DFT results

## WMnMoAl (F-43m)
MACE-MPA-0 (machine-learned potential) results
lowest optical phonon at the zone centre (negative if imaginary): 141.0 cm⁻¹

## ordered YFe$_{2}$Si$_{1.5}$Ge$_{0.5}$ (#38), biaxially strained by -1.2% in the (001) plane
HSE06 results
theoretical band gap: 0.00 eV

## TlFeB$_{2}$O$_{6}$ (#148), with the lattice vectors of InFeB$_{2}$O$_{6}$
PBEsol+DMFT results
largest lasting moment of a d shell in the paramagnet: 4.699 μB
largest instantaneous moment of a d shell: 4.727 μB

## Ca$_{2}$La$_{2}$Zn (#63)
HSE06 results
theoretical band gap: 0.00 eV

## Rb3AsSe4 (I-43m)
BEEF-vdW results
hole mass (harmonic mean over directions): 1.704 m_e
elastic constant C11: 26.20 GPa
elastic constant C12: 4.93 GPa
elastic constant C44: -2.29 GPa

## LiTiCu$_{4}$ (#216)
HSE06 results
bulk modulus: 105 GPa

## Sc$_{2}$AlN$_{3}$ (#12)
HSE06 results
lowest optical phonon at the zone centre (negative if imaginary): 111.8 cm⁻¹

## SrAgSCl (#129)
SCAN0 results
theoretical smallest direct gap: 3.155 eV

## Rb$_{2}$InLuS$_{4}$ (#10)
SCAN results
electron effective mass: 0.40 electron masses

## CrB-type VB (Cmcm), -2.4% uniaxial strain along [010]
AM05 results
density of states within about 0.2 eV of the Fermi level: 0.290 states/eV per atom
mean Fermi velocity: 3.968 10⁵ m/s
energy relative to the unstrained cell: 11.17 meV/atom
uniaxial stress, positive in tension: -17.03 GPa

## PdAgAl$_{2}$ (#123)
PBEsol results
bulk modulus: 135 GPa

## GaAl2BAs4 (R3m)
r2SCAN+SOC results
hole mass (harmonic mean over directions): 0.152 m_e